adsorbate-free Cu(100), surface Cu atom (bonded to 8 Cu, and to Cl of the adsorbate; level with the adsorbate-free surface's top heavy atom; one of 4 alike) beside reacted MoO2Cl2 (split into ClMoO2 (on Cu) and Cl (on Cu)), adsorbed at a surface density of 0.99 × 10¹⁴ per cm² | r2SCAN ΔSCF on r2SCAN+rVV10 geometries (remark: its lab check passed, but had no case like this; other products may be lower) | core-level Cu 2p3/2 binding energy (from the Fermi level, calibrated to one measured line): 932.55 eV | core-level Cu 2p3/2 binding-energy shift (relative to the substrate's own line): -0.25 eV | initial-state part of the Cu 2p3/2 shift (relative to the substrate's own line): -0.60 eV | final-state (screening) part of the Cu 2p3/2 shift (relative to the substrate's own line): 0.35 eV